DFT results

Crystal & Symmetry & Method & Re ε$_r$ at 633 nm wavelength & Imaginary dielectric function ε$_2$(633 nm) \\
\hline
Y$_3$Pt$_2$Zn & No. 123 & r2SCAN & -4.9 & 11 \\
SrIn$_3$ & No. 63 & r2SCAN & -6.2 & 32 \\
MgNiPt2 & I4/mmm & r2SCAN & -5.5 & 22 \\
Zr$_2$InSb$_2$ & No. 127 & r2SCAN & 8.1 & 21 \\
Co$_8$Ge & No. 139 & r2SCAN & -13 & 24 \\
HoPt$_4$In & No. 216 & r2SCAN & 8.3 & 26 \\
SrLaPd$_2$ & No. 11 & r2SCAN & 0.68 & 13 \\
SrAuAl$_2$ & No. 63 & r2SCAN & -0.65 & 13 \\
Cs$_2$BaOs$_3$O$_{12}$ & No. 166 & r2SCAN & 5.3 & 0.24 \\
Sc$_2$AlB$_6$ & No. 55 & r2SCAN & 4.0 & 10 \\
CuIn$_2$Te$_4$ & No. 12 & r2SCAN+rVV10 & 9.9 & 7.5 \\
Mo2CoRh & Pmmm & r2SCAN & -5.8 & 40 \\
Sc4PdCu3 & P4/mmm & r2SCAN & -3.6 & 6.8 \\
YbCoGa$_5$ & No. 123 & r2SCAN & 8.0 & 25 \\
HfTiAs$_2$ & No. 187 & r2SCAN & -1.7 & 16 \\
La$_3$Rh$_2$Au$_4$ & No. 12 & r2SCAN & 1.1 & 18 \\